Calculated properties

## hcp tantalum metal (P63/mmc)
PET-OMat-S (machine-learned potential) results
lowest optical phonon at the zone centre (negative if imaginary): -68.57 cm⁻¹

## BiNbCl8 (C2/m)
PET-OMat-S+D3(BJ) (machine-learned potential) results
lowest optical phonon at the zone centre (negative if imaginary): 32.94 cm⁻¹

## Ta2ZrMoC2 (P3m1)
PET-OMAD-S (machine-learned potential) results
lowest optical phonon at the zone centre (negative if imaginary): 43.38 cm⁻¹

## wurtzite BAs (P63mc)
PBE results
lowest optical phonon at the zone centre (negative if imaginary): 132.8 cm⁻¹
mean electronic relative permittivity: 9.682

## CdZn3Te4 (P3m1), +2.4% biaxial strain in the (0001) plane, other dimensions held
PBEsol results
lowest optical phonon at the zone centre (negative if imaginary): 24.93 cm⁻¹

## LaSbAl2O6 (R32)
SevenNet-0+D3(BJ) (machine-learned potential) results
lowest optical phonon at the zone centre (negative if imaginary): -182.9 cm⁻¹

## SrTiO3 (strontium titanium oxide) (R3m)
rigid-ion Morse (force field) results
remark: doubtful
lowest optical phonon at the zone centre (negative if imaginary): 169.3 cm⁻¹

## TaNb7N8 (P2/m)
MACE-MPA-0 (machine-learned potential) results
lowest optical phonon at the zone centre (negative if imaginary): -58.22 cm⁻¹